crystal; symmetry; system; method; band gap of the r2SCAN run from which G0W0 starts [eV]
β-sodium manganese dioxide; -; start: r²SCAN; DFT (r²SCAN); 1.72
TiV2O4; Fd-3m; start: r²SCAN; DFT (r²SCAN); 0.87
iron(III) antimonate (FeSbO4); Cmmm; start: r²SCAN; DFT (r²SCAN); 1.59
Mg3NiO4; Pm-3m; start: r²SCAN; DFT (r²SCAN); 2.85